Computed values

ScTaAl4 intermetallic (space group F-43m) | r²SCAN | density: 5.58 g/cm³ | energy above competing phases: 44 meV/atom | cohesive energy: 4.79 eV/atom | states at Fermi level: 0.10 per eV per atom
BaCa2Bi2 intermetallic (space group P-3m1) | r²SCAN | calculated band gap: 1.47 eV